First-principles data

amorphous phase of ZnSnO3, reaction Zn-O + H2 → Zn-H + H-O of one molecule with one Zn-O bond, for cleavage of an individual 2.07 Å Zn–O bond chosen for a low-lying transition state, target Zn bearing 4 O, departing O shared by 3 Zn and 1 Sn at 97°, 111° and 125° to that bond; transition-state theory on r2SCAN+rVV10 (remark: not checked against measurements; a learned potential made the glass; other bonds change too; reducing the cations instead may be far more favourable; no tunnelling or back reaction); common logarithm of the preexponential factor A in s⁻¹ (T = 25 °C, zero-point contribution included) 13.2; common logarithm of the preexponential factor A in s⁻¹ (T = 400 °C, zero-point contribution included) 12.8; common logarithm of the preexponential factor A in s⁻¹ (T = 900 °C, zero-point contribution included) 12.6
O_i point defect near the interface of a-Al2O3 on a-InGa3Zn2O8, 5.8 Å into the amorphous InGa3Zn2O8 from interface 1, bonded to 1 O at charge +2, bonded to 1 Ga + 2 In + 1 Zn at charge -2, Fermi level at the VBM of amorphous InGa3Zn2O8, against O2 molecules; DFT-HSE06 (remark: one site in one model; the defect moves or rebonds away from this site; not checked against measurements); E_form(q = 0) 0.91 eV